{"compound": "NiTh5Se4", "space_group": "I4/m", "method": "r2SCAN+rVV10", "Vzz at the Ni nucleus [×10²¹ V/m²]": -3.85, "asymmetry parameter η of the Ni EFG tensor": 0.00, "magnitude of e²qQ/h at the Ni site [MHz]": 15.1, "highest pure quadrupole resonance frequency of nickel [MHz]": 7.54, "Vzz at the Se nucleus [×10²¹ V/m²]": 2.97, "asymmetry parameter η of the Se EFG tensor": 0.24}